Computed values

* ordered W₀.₅Mo₀.₅Te₂ in No. 187, (0001) plane strained biaxially by -3%: PBE0@PBE computed min. direct gap 2.162 eV
* GaSBr in Pmmn, on the lattice of CrSBr: PBE computed min. direct gap 1.165 eV